Computed values

InGaZnO$_{4}$ (amorphous, quench rate = 270 K/ps), In atom (bonded to 4 O and 1 H; to 6 O without the defect; 2.36 Å from the defect) at an O vacancy holding one H (charge +1; as H on metal; the missing O was bonded to 2 In, 1 Ga and 1 Zn; nearest metals Ga at 1.8 Å, Zn at 2.2 Å, In at 2.6 Å, In at 2.8 Å and Ga at 3.3 Å); r2SCAN meta-GGA (remark: such values missed their lab check, which had only other elements; a learned potential made the glass); ¹¹⁵In C_Q -249 MHz; EFG tensor asymmetry 0.37
alpha-quartz O$_{2}$Si, Ge incorporated on the Si sublattice neighboring C incorporated on the Si sublattice, charge +1, spin 1/2, about C1 symmetry, nucleus: Si with 4 O at 1.60 to 1.66 Å, 1.66 Å from the atom with the most spin; HSE06 hybrid DFT (remark: the isotropic part lacks core polarization); ²⁹Si HFC A$_{xx}$ (principal value of smallest magnitude) 37.1 MHz; intermediate-magnitude principal value of the ²⁹Si hyperfine tensor 39.7 MHz; ²⁹Si HF tensor principal value A$_{ii}$ (largest in magnitude) 40.2 MHz